First-principles data

Ag3Au5S4 (space group R-3m), (10-10) surface
functional: r²SCAN
remark: may be polar
surface energy: 0.48 J/m²

PtZn4 (space group Cm), (110) surface
functional: r²SCAN
surface energy: 1.17 J/m²

scandium tungsten carbide (ScWC2) (space group P63/mmc), (20-23) surface plane
functional: r²SCAN
surface energy: 2.37 J/m²

Nb6Mo3PtIn2 (space group P42/mmc), (101) surface
functional: r²SCAN
surface energy: 2.18 J/m²

AuAg2Ge5P6 (space group I-42m), (112) surface plane
functional: r2SCAN+rVV10
remark: may be polar
surface energy: 1.04 J/m²

Ti4GeN3 (space group P63/mmc), (10-13) surface plane
functional: r2SCAN+rVV10
surface energy: 2.27 J/m²

zirconium iodide (ZrI2) (space group R-3m), (0001) surface plane
functional: r2SCAN+rVV10
surface energy: 0.14 J/m²

HgGeSe (space group P21/m), (10-1) surface plane
functional: r2SCAN+rVV10
surface energy: 0.38 J/m²

Mg2Zr2TeO12B2 (space group C2), (10-3) surface plane
functional: r²SCAN
remark: may be polar
surface energy: 1.31 J/m²

Ba6N2Se3 (space group R-3c), (11-20) surface
functional: r²SCAN
surface energy: 0.47 J/m²

intermetallic Li5CuBi2 (space group P-4m2), (201) surface plane
functional: r²SCAN
surface energy: 0.47 J/m²

NOF3 (space group Pa-3), (100) surface plane
functional: r2SCAN+rVV10
surface energy: 0.10 J/m²

intermetallic Re2OsAl2 (space group I4/mmm), (001) surface plane
functional: r²SCAN
surface energy: 2.67 J/m²

Zr2GaC (space group P63/mmc), (0001) surface
functional: r²SCAN
surface energy: 2.02 J/m²

thallium iodide (TlI3) (space group P-3c1), (10-10) surface plane
functional: r2SCAN+rVV10
surface energy: 0.18 J/m²

copper tantalum oxide (CuTaO3) (space group C2/m), (111) surface plane
functional: r2SCAN+U
remark: perhaps lowered by a distortion
surface energy: 0.76 J/m²

ordered Hf0.5Zr0.5Si (space group Amm2), (111) surface plane
functional: r²SCAN
surface energy: 1.60 J/m²

TiGe2O6 (space group P42/mnm), (101) surface plane
functional: r²SCAN
surface energy: 1.03 J/m²

sodium yttrium oxide (NaYO2) (space group R-3m), (10-17) surface plane
functional: r²SCAN
surface energy: 0.90 J/m²

NaGeVO5 (space group P21/c), (110) surface plane
functional: r2SCAN+rVV10
remark: perhaps lowered by a distortion
surface energy: 0.86 J/m²

cesium barium antimonide (CsBaSb) (space group P4/nmm), (102) surface plane
functional: r²SCAN
surface energy: 0.27 J/m²

CaScAuB3C3Bi (space group R3), (01-18) surface plane
functional: r²SCAN
surface energy: 1.12 J/m²

PtTl2As4Se8 (space group P-1), (010) surface plane
functional: r2SCAN+rVV10
surface energy: 0.33 J/m²

titanium gallium carbide (Ti5Ga2C3) (space group R-3m), (10-11) surface plane
functional: r²SCAN
surface energy: 2.29 J/m²

Tb4FeCr3O12 (space group P-1), (-112) surface
functional: r2SCAN+rVV10
surface energy: 1.86 J/m²

Li5GeP3 (space group Imm2), (010) surface plane
functional: r²SCAN
surface energy: 0.44 J/m²

Nb6IrSi (space group Pmna), (113) surface
functional: r²SCAN
surface energy: 2.47 J/m²

Bi2OF4 (space group P21/m), (100) surface plane
functional: r2SCAN+rVV10
surface energy: 0.19 J/m²

ThNBr (space group P4/nmm), (001) surface plane
functional: r²SCAN
surface energy: 0.06 J/m²

ordered Sr0.5Ca0.5Ga2 (space group P6/mmm), (10-11) surface plane
functional: r²SCAN
surface energy: 0.98 J/m²

Pb4Bi3 (space group R-3), (21-30) surface
functional: r2SCAN+rVV10
surface energy: 0.46 J/m²

RbTeO3 (space group Fm-3m), (210) surface plane
functional: r²SCAN
remark: perhaps lowered by a distortion
surface energy: 0.30 J/m²